Computed values

1. amorphous multicomponent oxide with In, Ga and Zn cations in a mole ratio of 3:1:2, In atom (neighbours O at 2.12, 2.12, 2.15 and 2.29 Å; H at 2.05 Å; nearest metal Zn at 3.21 Å; 2.05 Å from the defect) at an O vacancy with one H 2.2 Å away (charge 0; as H on metal; the missing O was bonded to 2 In and 1 Ga; the metals nearest to the vacant site are Ga at 1.7 Å, In at 2.0 Å, In at 2.4 Å, Ga at 3.4 Å and Zn at 3.5 Å): r2SCAN meta-GGA (remark: not checked against measurements; a learned potential made the glass; this method's Ga and In couplings were 30 to 70% too small in two measured radicals; the isotropic part lacks core polarization; this form is never the stable one in HSE06) isotropic ¹¹⁵In hyperfine coupling 238 MHz, principal ¹¹⁵In hyperfine value (smallest in size) 213 MHz, principal ¹¹⁵In hyperfine value (middle in size) 219 MHz, principal ¹¹⁵In hyperfine value (largest in size) 281 MHz
2. amorphous ternary oxide containing indium and zinc in a mole ratio of 1 to 1, In atom (neighbours O at 2.10, 2.17, 2.18 and 2.20 Å; H at 1.83 Å; nearest metal In at 3.25 Å; 1.83 Å from the defect) at an O vacancy holding one H (charge 0; as H on metal; the missing O was bonded to 3 In; nearest metals In at 2.0 Å, In at 2.3 Å, Zn at 2.8 Å, In at 2.8 Å and Zn at 3.2 Å): LAK on r2SCAN geometries (remark: not checked against measurements; a learned potential made the glass; it may ionize in a larger cell; the isotropic part lacks core polarization; this form is never the stable one in HSE06) isotropic ¹¹⁵In hyperfine coupling -76.7 MHz, principal ¹¹⁵In hyperfine value (smallest in size) -69.6 MHz, principal ¹¹⁵In hyperfine value (middle in size) -79.4 MHz, principal ¹¹⁵In hyperfine value (largest in size) -81.2 MHz
3. amorphous InGaZnO4 of low density (5.24 g/cm³), In atom (neighbours O at 2.06, 2.08, 2.09, 2.17 and 2.28 Å; nearest metal Zn at 3.12 Å; 6.07 Å from the defect) at an O vacancy holding one H (charge 0; as H on metal; the missing O was bonded to 2 In and 1 Ga; nearest metals Ga at 1.9 Å, In at 2.3 Å, In at 2.4 Å, In at 2.9 Å and Ga at 3.2 Å): HSE06 on r2SCAN geometries (remark: not checked against measurements; a learned potential made the glass; this method's Ga and In couplings were 30 to 70% too small in two measured radicals; the isotropic part lacks core polarization; this form is never the stable one in HSE06) isotropic ¹¹⁵In hyperfine coupling 115 MHz, principal ¹¹⁵In hyperfine value (smallest in size) 112 MHz, principal ¹¹⁵In hyperfine value (middle in size) 113 MHz, principal ¹¹⁵In hyperfine value (largest in size) 119 MHz
4. amorphous In-Ga oxide (In:Ga = 1:5), In atom (neighbours O at 2.13, 2.13, 2.13, 2.14, 2.25 and 2.35 Å; nearest metal Ga at 3.15 Å; 4.86 Å from the defect) at an O vacancy holding one H (charge 0; as H on metal; the missing O was bonded to 1 In and 2 Ga; nearest metals Ga at 1.7 Å, In at 1.9 Å, Ga at 2.3 Å, Ga at 3.3 Å and In at 3.4 Å): r2SCAN meta-GGA (remark: not checked against measurements; a learned potential made the glass; this method's Ga and In couplings were 30 to 70% too small in two measured radicals; the isotropic part lacks core polarization; this form is never the stable one in HSE06) isotropic ¹¹⁵In hyperfine coupling 112 MHz, principal ¹¹⁵In hyperfine value (smallest in size) 110 MHz, principal ¹¹⁵In hyperfine value (middle in size) 110 MHz, principal ¹¹⁵In hyperfine value (largest in size) 118 MHz
5. amorphous ternary oxide containing indium and gallium in a mole ratio of 2 to 1, In atom (neighbours O at 2.13, 2.13, 2.15, 2.33 and 2.46 Å; nearest metal Ga at 2.93 Å; 1.96 Å from the defect) with the most spin in its sphere at an O vacancy (charge +1; the missing O was bonded to 2 In and 1 Ga; nearest metals In at 2.0 Å, Ga at 2.0 Å, In at 2.0 Å, In at 3.5 Å and In at 3.9 Å): HSE06 on r2SCAN geometries (remark: not checked against measurements; a learned potential made the glass; the structure isn't a minimum in HSE06; it may ionize in a larger cell; this method's Ga and In couplings were 30 to 70% too small in two measured radicals; the isotropic part lacks core polarization; this form is never the stable one in HSE06) isotropic ¹¹⁵In hyperfine coupling 2147 MHz, principal ¹¹⁵In hyperfine value (smallest in size) 2092 MHz, principal ¹¹⁵In hyperfine value (middle in size) 2093 MHz, principal ¹¹⁵In hyperfine value (largest in size) 2255 MHz
6. amorphous multicomponent oxide with In, Ga and Zn cations in a mole ratio of 10:1:1, In atom (neighbours O at 2.11, 2.12, 2.13, 2.21 and 2.21 Å; nearest metal In at 3.21 Å; 4.72 Å from the defect) at an O vacancy holding one H (charge 0; as H on metal; the missing O was bonded to 4 In; nearest metals In at 1.9 Å, In at 2.0 Å, In at 2.5 Å, In at 2.9 Å and In at 4.1 Å): LAK on r2SCAN geometries (remark: not checked against measurements; a learned potential made the glass; it may ionize in a larger cell; the isotropic part lacks core polarization; this form is never the stable one in HSE06) isotropic ¹¹⁵In hyperfine coupling 46.1 MHz, principal ¹¹⁵In hyperfine value (smallest in size) 43.8 MHz, principal ¹¹⁵In hyperfine value (middle in size) 44.1 MHz, principal ¹¹⁵In hyperfine value (largest in size) 50.4 MHz